Simulation summary

orthorhombic NiMg4Sb (space group Immm), Mössbauer signal from 121Sb nuclei by r2SCAN → isomeric shift of Sb referred to InSb -0.52 mm/s, quadrupolar coupling constant at the Sb nucleus -5.58 mm/s, Vzz at the Sb nucleus 12.7 ×10²¹ V/m², Sb-site field-gradient asymmetry parameter 0.51